Simulation summary

[PBE0-D3(BJ)] the gas-phase reaction MoFCl4 → MoCl4 + F: d(Mo-F) to the leaving ligand in the reactant = 1.805 Å, Wiberg-Mayer bond order to the leaving group (total) = 0.86, reciprocal of the compliance constant of the bond that breaks = 441 N/m, net Bader charge on the leaving group in the reactant = -0.56 e, electronic dissociation energy with fragments kept at their geometries in the reactant = 447 kJ/mol